Simulation summary

r²SCAN run on O24 Sm2 Sr21 (space group P2/m, monoclinic) finished: average volume per atom = 17.3 Å^3/atom
r²SCAN run on Ba8 Hf3 O24 Sb4 (space group Pm-3m, cubic) finished: K0 = 141 GPa
r2SCAN+rVV10 run on Ga1 La3 Se6 (space group Cmc21, orthorhombic), (110) slab finished: surface formation energy = 0.61 J/m²
r²SCAN run on Hf2Ta4Rh5Ir2Sb7 (space group P1), (20-1) surface (remark: may be polar) finished: surface formation energy = 1.84 J/m²
r²SCAN run on Ba2DyTaO6 (space group I4/m) finished: volumetric mass density = 7.86 g/cc, E_compound − E_competing phases = -84 meV per atom
derived from HSE06, and from a hydrogen-like model (on r2SCAN+rVV10's band mass), and from the study of a defect (r2SCAN+rVV10, against HSE06's band edges) run on Cd4 O5 Zn1 (space group Cmc21, orthorhombic), F-on-O substitution finished: formation energy of the ionized donor at the CBM = -1.28 eV
optB86b-vdW run on Ga2 O5 Si1 (space group Pnnm, orthorhombic) finished: computed bandgap energy = 3.30 eV
r²SCAN run on double perovskite Ba2MgMoO6 finished: modulus of rigidity (G) = 82 GPa, Young's modulus (Y) = 204 GPa